[HISS + one-dimensional multiphonon theory with HSE06 coupling] diamond cubic Si [#227], tellurium on a lattice site complexed with antimony on a lattice site, μ_tot(q = +2) = 1 μB, μ_tot(q = +1) = 0 μB (remark: it has rearranged away from the named sites; the pair isn't bound at some charges; one vibration describes it poorly; such values missed their lab check badly, and real capture can be far faster): direct multiphonon-emission cross section for valence-band hole capture at 300 K, q = +1 = 1.4e-16 cm²
[HSE06 + one-dimensional multiphonon theory] HfZrO4 [Pc], vacancy of O next to a vacancy of Zr, on the O site with 2 Hf + 1 Zr neighbours at a mean 2.11 Å, net spin 1 μB at charge +1 and 0 μB at charge 0, in a metastable form at charge 0 (remark: other routes probably dominate; such values missed their lab check badly, and real capture can be far faster): direct MPE electron capture cross section at 300 K (initial charge +1) = 1.5e-24 cm², direct MPE electron capture cross section at 450 K (initial charge +1) = 5.3e-23 cm², C_n (300 K, direct multiphonon capture, defect charge q = +1 before capture) = 1.3e-17 cm³/s
[DD-r2SCAN + one-dimensional multiphonon theory with HSE06 coupling] zircon (ZrSiO4), missing silicon atom, μ_tot(q = 0) = 2 μB, μ_tot(q = -1) = 1 μB (remark: the same atoms are lower as another defect; from an extrapolated curve; other routes probably dominate; such values missed their lab check badly, and real capture can be far faster): direct multiphonon-emission cross section for valence-band hole capture at 300 K, q = -1 = 1.4e-18 cm²
[DD-r2SCAN + one-dimensional multiphonon theory with HSE06 coupling] baddeleyite-type HfO2, hydrogen at an interstitial site complexed with a substitutional niobium impurity at the hafnium site, μ_tot(q = 0) = 0 μB, μ_tot(q = -1) = 1 μB (remark: from an extrapolated curve; such values missed their lab check badly, and real capture can be far faster): direct MPE electron capture cross section at 300 K (initial charge 0) = 3.1e-17 cm²